Simulation summary

amorphous In-Ga-O with In:Ga = 2:1, O atom (bonded to 2 In and 1 Ga; 3.26 Å from the defect) at an O vacancy holding one H (charge -1; as H on metal; the missing O was bonded to 1 In and 2 Ga; nearest metals In at 1.5 Å, Ga at 2.1 Å, Ga at 2.1 Å, In at 3.2 Å and Ga at 3.4 Å); LAK on r²SCAN geometries (remark: such values missed their lab check; a learned potential made the glass; the structure isn't a minimum in HSE06; it may ionize in a larger cell; metals trap two of the electrons, and in HSE06 such forms are almost never as stable as charge +1); oxygen-17 quadrupolar coupling C_Q: 4.89 MHz
V(C5H5)2F (solid), molecular crystal, space group P2/c, 4 formula units per primitive cell; r²SCAN+rVV10//rev-vdW-DF2 (remark: the same calculation in rev-vdW-DF2 missed its lab check on differences between like compounds); sublimation energy at 0 K without ZPE: 113.3 kJ/mol; Δ_subH at 298 K: 106.9 kJ/mol
B(CH2)(CH3)2···NH3 product complex formed by gas-phase abstraction from B(CH3)3 by NH2, doublet; ωB97X-D3(BJ); r(C–H) of the scissile bond: 2.82 Å; bond order (Mayer) of the C–H bond broken on going from reactants to products: 0.00; nitrogen–hydrogen distance for the bond that the reaction forms: 1.02 Å; N-H MBO (bond formed on reaction): 0.96
elementary step RhF6* → RhF5* + F* on CO-covered Rh(111) with 7.9 preadsorbed CO per nm², 1.01 nm² cell; r²SCAN+rVV10//rev-vdW-DF2 (remark: the same calculation in rev-vdW-DF2 missed its lab check on clean surfaces' barriers; the energy of spin polarization is rev-vdW-DF2's; the slab's lower magnetic state isn't used); activation energy from the adsorbed reactant: 0.66 eV
transition state of the gas-phase oxidative addition WCp2 + GeH4 → WH(GeH3)Cp2, singlet path; ωB97X-D3(BJ) (remark: spin-contaminated); r(Ge–H) for the bond being broken: 1.55 Å; order of the breaking germanium-hydrogen bond from Mayer analysis: 0.84; incipient W–Ge bond distance: 3.65 Å; Mayer bond index for the forming W-Ge bond: 0.12; incipient W–H bond distance: 2.43 Å; Mayer bond index for the forming W-H bond: 0.11
amorphous In-Ga-O with In:Ga = 1:5, O atom (bonded to 2 In and 1 Ga; 2.89 Å from the defect) at an O vacancy holding one H (charge -1; as H on metal; the missing O was bonded to 1 In and 2 Ga; nearest metals Ga at 1.8 Å, In at 2.1 Å, Ga at 2.1 Å, Ga at 3.4 Å and Ga at 3.6 Å); HSE06 on r²SCAN geometries (remark: such values missed their lab check; a learned potential made the glass; metals trap two of the electrons, and in HSE06 such forms are almost never as stable as charge +1); oxygen-17 quadrupolar coupling C_Q: 4.63 MHz
GaN, iron atom occupying a gallium lattice site next to an interstitial fluorine atom, net spin 4 μB at charge 0 and 5 μB at charge -1; DD-r²SCAN (remark: the same atoms are lower as another defect); (0/-) CTL above the VBM: 1.05 eV; (0/-) CTL below the CBM: 2.64 eV
dissociation of SiH3N(CH3)2* into SiH2N(CH3)2* and H* on the Si-terminated Mo3Si(110) surface precovered with 8.9 Si atoms/nm², 1.35 nm² cell; optB88-vdW//rev-vdW-DF2 (remark: the same calculation in rev-vdW-DF2 missed its lab check on clean surfaces' barriers); activation energy from the adsorbed reactant: 0.53 eV; ETS − E(gas-phase reactant): -0.39 eV
the reaction cyclo[CH(O)CHCH2CH2CHCH]* → chd* + O* on Ir(100), chd: 1,3-cyclohexadiene; RPBE//rev-vdW-DF2; activation energy from the adsorbed reactant: 0.98 eV
reaction Ru(acac)* + H* → Ru* + Hacac* on Al/Ru-terminated RuAl(110), Hacac: acetylacetone (enol), acac: acetylacetonate; harmonic transition-state theory on r²SCAN+rVV10//rev-vdW-DF2 (remark: the same calculation in rev-vdW-DF2 missed its lab check on barriers; the saddle is only one stage's, and another may be higher; a much lower path may exist; DFT didn't follow the whole path; the slab's lower magnetic state isn't used); log10(kf/s⁻¹) at 200 °C, per site at unit coverages: -9.6; log10(kf/s⁻¹) at 300 °C, per site at unit coverages: -5.7; log10(kf/s⁻¹) at 400 °C, per site at unit coverages: -3.0; log10 of the reverse rate constant in s⁻¹ at 300 °C, per site at unit coverages: 4.0
hexagonal La2O3 in P-3m1, no. 164, fluorine atom occupying an oxygen lattice site next to a strontium atom occupying a lanthanum lattice site, charge 0, on the O site with 6 La at 2.73 Å, atom: Sr with 6 O at 2.40 to 2.85 Å and 1 F at 2.80 Å, part of the defect; PBEsol ΔSCF on r²SCAN geometries (remark: such values missed their lab check, which had only other elements); Sr 3d core-level binding energy shift relative to substitutional Sr on the La site in charge state -1: 0.22 eV
fluorinated monoclinic HfO2(-111), with 18.3 F per nm², surface Hf atom (bonded to 3 O and 4 F, and to F of the adsorbate; 2.2 Å below the adsorbate-free surface's top heavy atom) beside intact adsorbed CHF3, coverage 0.76 per nm²; PBEsol ΔSCF on r²SCAN+rVV10 geometries (remark: its lab check passed, but had no case like this; the surface is metastable, as it has a lower form; its calibration, in a metal, may not carry over; less sure for a transition metal in a compound); Hf 4f7/2 BE (vs. E_vac of the adsorbate-free surface, one-point calibration to experiment): 24.36 eV
surface reaction CH3OH_ads → CH3_ads + OH_ads on Ru(0001) with an O precoverage of 11.8 × 10¹⁴ atoms/cm², 1.02 nm² cell; harmonic transition-state theory on r²SCAN+rVV10//rev-vdW-DF2 (remark: the same calculation in rev-vdW-DF2 missed its lab check on clean surfaces' barriers; the barrier may be too high, as the path starts above the reactants' lowest state); log10 of the forward rate coefficient in s⁻¹ at 200 °C: -10.2; log10 of the forward rate coefficient in s⁻¹ at 300 °C: -6.1; log10 of the forward rate coefficient in s⁻¹ at 400 °C: -3.1; log10 of the reverse rate constant in s⁻¹ at 300 °C, per site at unit coverages: -2.4; base-10 logarithm of the reaction probability per incident gas molecule at 300 °C, if not blocked by the layer: -14.7
gas-phase oxidative addition Ru(cymene) + HBr → RuH(cymene)Br, cymene: p-cymene; PW6B95-D3(BJ)//ωB97X-D3(BJ) (ωB97X-V for some structures) (remark: the same calculation in ωB97M-V missed its lab check on activation energies; spin-contaminated); ΔH‡ (298 K, singlet path, vs. separated reactants): -21.7 kJ/mol
alpha-Al2O3 in R-3c, C on Al's site next to Mg on Al's site, charge -1, spin 1/2, about C1 symmetry, nucleus: O with 1 C at 1.41 Å and 3 Al at 1.95 to 2.13 Å, 1.41 Å from the atom with the most spin; PBEsol on HSE06 geometries; isotropic ¹⁷O HFCC: -31.2 MHz; anisotropic ¹⁷O hyperfine coupling constant b (A∥ = a + 2b): -10.4 MHz; electric quadrupole interaction constant eQV_zz/h of O-17: -8.34 MHz; Voronoi spin population of the atom: 0.059 electrons
amorphous In-Zn oxide (In:Zn = 1:5), H atom (neighbours Zn at 1.85 Å (which has 4 O), In at 1.87 Å (4 O), In at 2.45 Å (3 O); nearest O at 2.57 and 2.58 Å) at an O vacancy holding one H (charge -1; as H on metal; the missing O was bonded to 2 In and 1 Zn; nearest metals In at 1.7 Å, Zn at 1.8 Å, In at 2.6 Å, Zn at 2.8 Å and In at 3.0 Å); r2SCAN (remark: such values missed their lab check, which had only other elements; a learned potential made the glass; it may ionize in a larger cell; metals trap two of the electrons, and in HSE06 such forms are almost never as stable as charge +1); ²H quadrupole coupling constant C_Q: 0.047 MHz; EFG asymmetry parameter η: 0.30
orthorhombic SrBi2Ta2O9 in Cmc2_1, no. 36, tungsten atom occupying a strontium lattice site; DD-RSH-CAM (remark: a further charge may be stable); most positive stable charge: 4 e; lowest stable net charge: 0.00 e
Mg3CdTe4 in P-43m, no. 215, iridium atom occupying a cadmium lattice site, an ordered alloy; r²SCAN+rVV10 (remark: the spin is unsure); local magnetic moment on the Ir atom in charge state 0, within its PAW sphere: 1.69 μB; local magnetic moment on the Ir atom in charge state -1, within its PAW sphere: 1.23 μB
hydroxyl-covered monoclinic ZrO2(001) with a bridging OH density of 7.5 × 10¹⁴ cm⁻², Al atom (in C4H10Al; bonded to 2 C, and to 2 O of the surface) of the adsorbed product of the step O-H* + AlEt3 → O-AlEt2* + C2H6, coverage 0.93 per nm²; PBEsol ΔSCF on r²SCAN+rVV10 geometries (remark: its lab check passed, but had no case like this; its calibration, in a metal, may not carry over; the product may have lower forms); Al 2p3/2 BE (vs. E_vac of the adsorbate-free surface, one-point calibration to experiment): 77.24 eV
OH-terminated α-cristobalite SiO2(101) with 4.9 OH nm⁻² as single silanols, reaction O-SiH(NMe2)2* + glycol → O-SiH(NMe2)(OCH2CH2OH)* + HNMe2 (co-reactant's ligand exchange; following O-H* + SiH(NMe2)3 → O-SiH(NMe2)2* + HNMe2; the grafted Si is bonded to one O of the surface), 1.63 nm² cell; r²SCAN+rVV10; outward dipole moment change Δμ per cell after the reaction step, relative to the surface before it, excluding any gas-phase product: 0.03 e Å
electron ionization of gaseous Fe(CO)5 with neutral loss of Fe(CO)4 to leave CO⁺ and 2 free electrons; CCSD(T)//ωB97X-D3(BJ) (remark: some of this molecule's thresholds have a large triples correction; a ground state's spin is unsure); thermodynamic threshold energy at 0 K: 15.86 eV
β-Ga2O3 in C2/m, no. 12, sulfur atom occupying an oxygen lattice site next to a missing gallium atom, on the Ga site with 4 O neighbours at a mean 1.84 Å and the O site with 3 Ga neighbours at a mean 1.87 Å, net spin 1 μB at charge +2 and 0 μB at charge +1, in a metastable form at charge +1; DD-r²SCAN + one-dimensional multiphonon theory with HSE06 coupling (remark: it has rearranged away from the named sites; one charge is never the lowest (negative U); the same atoms are lower as another defect; from an extrapolated curve; near or past the s-wave limit, so it only shows fast capture; such values missed their lab check badly, and real capture can be far faster); electron trapping cross-section at 300 K, direct multiphonon mechanism, trap charge +2 before capture: 3e-12 cm²
amorphous In-Ga-Zn-O (In:Ga:Zn = 1:4:1), O atom (bonded to 1 In, 2 Ga and 1 Zn; 3.05 Å from the defect) at an O vacancy holding one H (charge +1; as H on metal; the missing O was bonded to 1 In and 3 Ga; nearest metals Ga at 1.9 Å, Ga at 2.1 Å, Ga at 2.5 Å, In at 2.5 Å and Ga at 3.2 Å); r2SCAN (remark: such values missed their lab check; a learned potential made the glass); oxygen-17 quadrupolar coupling C_Q: 2.81 MHz; EFG asymmetry parameter η: 0.37
one gold atom on an unsupported, defect-free monolayer of 1T-PtSe2; r²SCAN+rVV10 (remark: this method missed its lab check; may not be converged); transition-state energy for penetration relative to the free atom: 0.41 eV; relative energy of the pass-through transition state (zero: Au atom in its bulk): 4.22 eV